With DFT (r2SCAN), we obtain for the Fe-Rh-Au compound Fe2RhAu [C2/m, No. 12] a theoretical band gap of 0.00 eV. Calculations on magnesium silver indium selenide (Mg2AgInSe4) [I-42m, No. 121] with hybrid DFT (HSE06) yield a theoretical Eg^dir of 2.196 eV. With PET-OMAD-S (machine-learned potential), we obtain for the Ti-Ta compound TiTa4 [R-3m, No. 166] (-3.6% biaxial strain in the (0001) plane) (remark: without LO-TO splitting) a highest Γ-point phonon frequency of 218 cm^-1. With PET-OMat-S (machine-learned potential), we obtain for lithium yttrium telluride (LiYTe2) [P4/mmm, No. 123] a volume of 28.8 Å^3/atom. With r2SCAN+SOC, we obtain for the Ag-Sn compound AgSn2 [I4/mcm, No. 140] a theoretical band gap of 0.00 eV. With PET-OMat-S (machine-learned potential), we obtain for the Ag-Cu-In compound Ag3CuIn2 [Pm, No. 6] (+1.5% shear strain between [001] and [010]) a strain-induced change in total energy of 0.282 meV/atom and a shear stress of 0.300 GPa. Calculations on Sc2SeTe2 [R-3m, No. 166] with optPBE-vdW yield an elastic stiffness constant C33 of 34.91 GPa, an elastic stiffness constant C44 of 10.36 GPa and a Poisson's ratio from the Hill-averaged bulk and shear moduli of 0.228. With DFT (r2SCAN), we obtain for K3NaS4O10 [Pm] (remark: doubtful: the cell and its end members may not have kept one structure) an excess enthalpy over a mechanical mixture of P21/m K2S2O5 and P21/m Na2S2O5 of 4.804 meV/atom.